{"compound": "orthorhombic Mn₂OF₃", "space_group": "Cmcm", "method": "r²SCAN+U shifted to the HSE06 gap", "static refractive index n(0)": 2.20, "electronic dielectric constant": 4.84, "index of refraction n for 589 nm light": 4.31, "optical anisotropy Δn in the long-wavelength limit": 0.496, "birefringence value (Δn) at λ = 589 nm": 1.666, "optical absorption edge at 1 μm⁻¹ (direct transitions only) [eV]": 1.69}